DFT results

amorphous-phase MgAl2O4, one Ar atom by r2SCAN on r2SCAN+rVV10 geometries (remark: not checked against measurements; a learned potential made the glass; in some cells a lower path may be missing) => median activation energy of permeability for 5 model cells (peak of the lowest-barrier path across the glass, gas-phase reference) 4.72 eV, median diffusion barrier over 5 cells (highest point on the lowest-barrier path through the glass, relative to the lowest-energy site) 3.40 eV